| Formula | Case | Method | Remark | ΔEB(Si 2p) relative to the same atom in the defect-free system [eV] |
|---|---|---|---|---|
| SiO2/Si(111) | Si atom (bonded to 3 Si at 2.37 to 2.38 Å; 0.0 Å from the defect's centre; 0.3 Å into the Si from the interface) at a Si dangling bond (backed by three Si, a centre of the Pb family) (charge -1; 0.3 Å into the Si from the interface) in a stack | HSE06 ΔSCF | atoms' shifts narrowly missed their lab check; one small model of the interface; the frozen core made Si's shifts 12% too large in test molecules | -1.53 |